First-principles data

| compound | symmetry | functional | result |
|---|---|---|---|
| TaHf₂Si₂ | P4/mbm, no. 127 | r²SCAN | field gradient Vzz (Hf) -11.1 ×10²¹ V/m²; field gradient's asymmetry (Hf) 0.31; quadrupole coupling size (Hf) 907 MHz; highest NQR line (Hf) 192 MHz; field gradient Vzz (Ta) 3.22 ×10²¹ V/m²; field gradient's asymmetry (Ta) 0.00 |
| Rh₅ZrY₄ | P4/mmm, no. 123 | r²SCAN | field gradient Vzz (Zr) 2.50 ×10²¹ V/m²; field gradient's asymmetry (Zr) 0.00; quadrupole coupling size (Zr) 10.7 MHz; highest NQR line (Zr) 3.20 MHz |